Crystal & Symmetry & experimental value & Functional & R2SCAN gap with the coupling [eV] \\
\hline
C$_8$H$_6$F$_3$N$_5$O$_2$ & P$\bar{1}$ & - & r²SCAN+SOC & 3.56 \\
Br$_4$INa$_5$ & I4/mmm & - & r²SCAN+SOC & 4.33 \\
LiNaS$_4$Y$_2$ & Imma & - & r²SCAN+SOC & 2.42 \\
KRbTe & F$\bar{4}$3m & - & r²SCAN+SOC & 2.28 \\
InLiSe$_2$ & Pna2$_1$ & band gap = 2.86 eV (orthorhombic, direct) & r²SCAN+SOC & 2.10 \\
Cl$_6$MgPb$_2$ & P4$_2$/mnm & - & r²SCAN+SOC & 3.36 \\
LaRb$_3$S$_6$Y$_2$ & C2/m & - & r²SCAN+SOC & 2.76 \\
AgF$_5$Hf & Immm & - & r²SCAN+SOC & 3.25 \\
antifluorite Rb$_2$Se & - & - & r²SCAN+SOC & 2.17 \\
CuLi$_3$O$_3$ & P4$_2$/mnm & CuLi3O3 (phase not stated): band gap = 0.88 eV (298 K, n-type) & r²SCAN+SOC & 1.59 \\
C$_6$H$_{16}$I$_2$N$_2$Pd & C2/c & - & r²SCAN+SOC & 1.81 \\
F$_{12}$In$_2$OZr$_3$ & R$\bar{3}$m & - & r²SCAN+SOC & 3.41 \\
F$_5$HfK & Immm & - & r²SCAN+SOC & 7.45 \\
C$_9$H$_9$CrNO$_7$ & Cc & - & r²SCAN+SOC & 2.86 \\
CdNa$_2$Sb$_2$Yb & Pmc2$_1$ & - & r²SCAN+SOC & 0.00 \\
B$_2$MgO$_6$Pb$_2$ & C2/m & - & r²SCAN+SOC & 2.78 \\